Computed values

Ru(0001) (clean surface), surface Ru atom (bonded to H and 9 Ru, and to N of the adsorbate; 0.1 Å above the adsorbate-free surface's top heavy atom) beside the adsorbed product of the step NH2* → NH* + H* (earlier: NH2 is adsorbed alone), coverage 0.99 per nm²
functional: PBEsol ΔSCF on r2SCAN+rVV10 geometries
remark: the product may have lower forms
core-level Ru 3d5/2 binding energy (from the Fermi level, calibrated to one measured line): 279.92 eV
core-level Ru 3d5/2 binding-energy shift (relative to the substrate's own line): -0.07 eV

clean RuAl(110) surface, surface Ru atom (bonded to H, 6 Al and 4 Ru, and to C and B of the adsorbate; 0.1 Å above the adsorbate-free surface's top heavy atom; one of 2 alike) beside intact adsorbed BMe3, coverage 1.00 per nm²
functional: PBEsol ΔSCF on r2SCAN+rVV10 geometries
remark: its lab check passed, but had no case like this; its calibration, in a metal, may not carry over
core-level Ru 3d5/2 binding energy (from the Fermi level, calibrated to one measured line): 278.87 eV